Computed values

formula	space group	case	theory	result	lab value
Al3CrO6	R3	-	r2SCAN+U	mass per unit volume 4.31 g cm⁻³	-
Nb2W6Mn	#164	-	DFT-r2SCAN	mass per unit volume 15.58 g cm⁻³; formation energy with respect to competing phases 131 meV atom⁻¹; cohesion energy 7.02 eV/atom; N(EF) 0.65 per eV per atom	-
Th2O2S	#164	-	DFT-r2SCAN	mass per unit volume 9.46 g cm⁻³; formation energy with respect to competing phases 94 meV atom⁻¹; cohesion energy 7.34 eV/atom; N(EF) 0.13 per eV per atom	-
Al2TiS4	P-3m1	-	r2SCAN+rVV10	mass per unit volume 2.71 g cm⁻³; formation energy with respect to competing phases 79 meV atom⁻¹; cohesion energy 4.84 eV/atom; N(EF) 0.06 per eV per atom	-
MnAl3Ge	#166	-	DFT-r2SCAN	mass per unit volume 3.92 g cm⁻³; formation energy with respect to competing phases 176 meV atom⁻¹; cohesion energy 3.58 eV/atom; N(EF) 0.37 per eV per atom	-
Na2Fe3Si3	#11	-	DFT-r2SCAN	mass per unit volume 3.83 g cm⁻³; cohesion energy 3.76 eV/atom; N(EF) 0.381 per eV per atom	-
P2N3Se	#36	NM calculation	r2SCAN+rVV10	mass per unit volume 3.50 g cm⁻³; cohesion energy 4.05 eV/atom; N(EF) 0.546 per eV per atom	-
MnNb2N3	Cmcm	-	DFT-r2SCAN	mass per unit volume 7.53 g cm⁻³; formation energy with respect to competing phases 20 meV atom⁻¹; cohesion energy 6.15 eV/atom; N(EF) 0.15 per eV per atom	-
NbO2	#14	-	DFT-r2SCAN	mass per unit volume 5.90 g cm⁻³; formation energy with respect to competing phases -22 meV atom⁻¹; cohesion energy 6.83 eV/atom	NbO2 (I41/a): density = 5.9 g/cm³ (X-ray); NbO2 (tetragonal, I41/a): cohesive energy = 6.9272 eV per atom (0 K)
Nb4B	#59	-	DFT-r2SCAN	mass per unit volume 8.27 g cm⁻³; formation energy with respect to competing phases 24 meV atom⁻¹; cohesion energy 6.72 eV/atom; N(EF) 0.90 per eV per atom	-
Sb3SeS3	#2	-	r2SCAN+rVV10	mass per unit volume 4.64 g cm⁻³; formation energy with respect to competing phases 97 meV atom⁻¹; cohesion energy 3.10 eV/atom; N(EF) 0.16 per eV per atom	-
Bi2O3	#7	-	DFT-r2SCAN	mass per unit volume 9.22 g cm⁻³; cohesion energy 3.81 eV/atom	Bi2O3 (P21/c): cohesive energy = 1735.6 kJ/mol (298 K, enthalpy of atomisation at 298.15 K); Bi2O3 (α (bismite), P21/c): density = 9.371 g/cm³ (298 K, X-ray density)